- orthorhombic GeSSe (space group I2₁2₁2₁, No. 24): r²SCAN volume per atom 26.2 Å³ per atom
- SiH2Br2 (space group C2/c), at 6 GPa: rVV10 effective mass of electrons 0.44 m₀
- trigonal ordered Hf₀.₅Ti₂.₅C₂ (space group P3m1, No. 156): OFR2 E_form -0.83 eV per atom
- monoclinic ordered Ta₁.₅Nb₀.₅O₅ (space group Cm, No. 8), biaxially strained by +1.6% in the (001) plane: vdW-DF-cx (remark: doubtful) effective mass of electrons 0.41 m₀
- trigonal NaFeAlH₆ (space group P312, No. 149), biaxially strained by +0.75% in the (0001) plane: r²SCAN calculated direct band gap 1.654 eV
- monoclinic C₃HITe₃ (space group P2₁/c, No. 14), pressure: 4 GPa: HSEsol+SOC calculated direct band gap 1.380 eV
- tetragonal Mn₂Pt₃ (space group I4/mmm, No. 139): BEEF-vdW (remark: not the ground state) N(E) within ~0.2 eV of E_F 0.572 states/eV per atom, spin polarization near the Fermi level 14.20 %, largest local magnetic moment (spin contribution) 3.837 Bohr magnetons
- orthorhombic PbLa₃Te₄ (space group Cmmm, No. 65): HSE N(E) within ~0.2 eV of E_F 0.554 states/eV per atom
- Ba2ZnCd (space group Imm2): r²SCAN (remark: doubtful) N(E) within ~0.2 eV of E_F 0.910 states/eV per atom
- tetragonal NbVSe₅ (space group P4/nmm, No. 129): PET-MAD-S 1.6 (machine-learned potential) volume per atom 28.9 Å³ per atom
- tetragonal Sc₅Co₄Ga (space group P4/mmm, No. 123): PBEsol+DMFT largest long-lived d-shell local moment in the paramagnetic state 0.257 Bohr magnetons, max. d-shell μ_inst 1.428 Bohr magnetons, quasiparticle mass enhancement 1.456
- WNi2Ga (space group P4/mmm): r²SCAN density 12.34 g/cm³, average nearest-neighbor distance ⟨d_NN⟩ 2.527 Å, a 2.696 Å, unit cell dimension c 6.866 Å, average distance from the W site to its 12 nearest neighbors 2.663 Å
- tetragonal Hf₄MnFe₃ (space group P4/mmm, No. 123), pressure: 4 GPa: DFT-LDA N(E) within ~0.2 eV of E_F 0.638 states/eV per atom, largest local magnetic moment (spin contribution) 0.000 Bohr magnetons
- InAl3P4 (space group Amm2), -2% biaxial strain in the (100) plane: WC volume per atom 21.4 Å³ per atom
- HfTi4N5 (space group I4/mmm): PBEsol+DMFT largest long-lived d-shell local moment in the paramagnetic state 0.114 Bohr magnetons, max. d-shell μ_inst 1.450 Bohr magnetons, quasiparticle mass enhancement 1.186
- ZrTaCr2C4 (space group R-3m): PET-OMat-S (machine-learned potential) bulk modulus K 207 GPa